Calculated properties

According to r2SCAN, Ba2PtCu (R3m) has an intraband plasma frequency Ω_p of 3.3 eV, a v_F,rms of 0.39 ×10⁶ m/s, a logarithmic average phonon frequency ω_log of 7.8 meV, a coupling-weighted RMS phonon energy of 9.8 meV, an electron-phonon coupling constant λ times mean square phonon energy of 33 meV² and a phonon energy ħω where cumulative λ(ω) reaches λ/2 of 7.9 meV.